Simulation summary

## Rh(211): NCCN* → 2 CN*
harmonic transition-state theory on r²SCAN+rVV10//rev-vdW-DF2 results
remark: the same calculation in rev-vdW-DF2 missed its lab check on barriers; the slab's lower magnetic state isn't used
lg(k_fwd/s⁻¹) at 200 °C: 10.1
lg(k_fwd/s⁻¹) at 300 °C: 10.5
lg(k_fwd/s⁻¹) at 400 °C: 10.9
log10(k_rev/s⁻¹) at 300 °C, per site at unit coverages: -6.9

## the reaction SiOC(CF3)(CHC(CF3)(O))* → hfac* + Si* on Ir(111), hfac: hexafluoroacetylacetonate
harmonic transition-state theory on RPBE//rev-vdW-DF2 results
lg(k_fwd/s⁻¹) at 200 °C: 7.1
lg(k_fwd/s⁻¹) at 300 °C: 8.2
lg(k_fwd/s⁻¹) at 400 °C: 9.0
log10(k_rev/s⁻¹) at 300 °C, per site at unit coverages: 11.4

## the reaction CHCHC* → CCHC* + H* on Ru(0001)
harmonic transition-state theory on RPBE//rev-vdW-DF2 results
lg(k_fwd/s⁻¹) at 200 °C: 7.0
lg(k_fwd/s⁻¹) at 300 °C: 8.1
lg(k_fwd/s⁻¹) at 400 °C: 8.9
log10(k_rev/s⁻¹) at 300 °C, per site at unit coverages: 8.4

## surface reaction MoCl5* + Al* ⟶ MoCl4* + AlCl* on the Mo(321) slab
harmonic transition-state theory on rev-vdW-DF2 results
remark: this method missed its lab check on barriers; the barrier may be far too high, as the path may not begin at the reactant's lowest pose
log₁₀(k1/s⁻¹), forward step, per site with θ = 1 for each adsorbed reactant, T = 200 °C: 3.8
log₁₀(k1/s⁻¹), forward step, per site with θ = 1 for each adsorbed reactant, T = 300 °C: 5.4
log₁₀(k1/s⁻¹), forward step, per site with θ = 1 for each adsorbed reactant, T = 400 °C: 6.4
log10(k_rev/s⁻¹) at 300 °C, per site at unit coverages: -1.4

## SiClN(CH3)2(ads) → N(CH3)2(ads) + SiCl(ads) on C54-phase TiSi2(111) with Si termination
harmonic transition-state theory on optB88-vdW//rev-vdW-DF2 results
remark: the same calculation in rev-vdW-DF2 missed its lab check on barriers
lg(k_fwd/s⁻¹) at 200 °C: 6.3
lg(k_fwd/s⁻¹) at 300 °C: 7.4
lg(k_fwd/s⁻¹) at 400 °C: 8.2

## MoOCl4(a) → MoCl4(a) + O(a) on Si-terminated t-MoSi2(112) predosed to a coverage of 19.4 Mo atoms/nm², slab cell with a surface area of 1.24 nm²
harmonic transition-state theory on r²SCAN+rVV10//rev-vdW-DF2 results
remark: the same calculation in rev-vdW-DF2 missed its lab check on clean surfaces' barriers; the surface itself rearranges; the layer rearranges into a lower form than its reference; an adsorbed state may be short-lived; it may split as it lands; the barrier may be far too high, as the path may not begin at the reactant's lowest pose; only an estimate, as no saddle converged; may be too fast, as any rise to the separated fragments isn't counted
lg(k_fwd/s⁻¹) at 200 °C: 8.6
lg(k_fwd/s⁻¹) at 300 °C: 9.4
lg(k_fwd/s⁻¹) at 400 °C: 9.9

## the reaction C2H5* → CH3* + CH2* on N/Ti-terminated TiN(100)
harmonic transition-state theory on RPBE//rev-vdW-DF2 results
lg(k_fwd/s⁻¹) at 200 °C: -15.4
lg(k_fwd/s⁻¹) at 300 °C: -10.5
lg(k_fwd/s⁻¹) at 400 °C: -7.1
log10(k_rev/s⁻¹) at 300 °C, per site at unit coverages: 0.7